According to DFT-r2SCAN, Sc5 Te1 [#8] has a log moment slope with log volume of 4.08 and a hydrostatic bulk modulus of 58.9 GPa.
At the DFT-r2SCAN level, Fe2 Ge7 La3 [#65] shows a log moment slope with log volume of 1.34 and a hydrostatic bulk modulus of 82.0 GPa.
At the r2SCAN+U level, NaFe(SO4)F·2H2O [P21/m] shows a log moment slope with log volume of 0.01 and a hydrostatic bulk modulus of 42.4 GPa.
According to DFT-r2SCAN, NiIr5 [Pmmn] has a log moment slope with log volume of 19.3 and a hydrostatic bulk modulus of 343 GPa.
At the DFT-r2SCAN level, Co2 Ga1 Mn1 N1 [#123] shows a log moment slope with log volume of 1.03 and a hydrostatic bulk modulus of 187 GPa.
According to DFT-r2SCAN, Hf2 Mn3 W1 [#166] has a log moment slope with log volume of 2.14 and a hydrostatic bulk modulus of 169 GPa.
According to DFT-r2SCAN, Co1 Pt2 Zn1 [#123] has a log moment slope with log volume of 0.26 and a hydrostatic bulk modulus of 209 GPa.
At the DFT-r2SCAN level, Mg2 Sc5 [#139] shows a log moment slope with log volume of 0.19 and a hydrostatic bulk modulus of 51.0 GPa.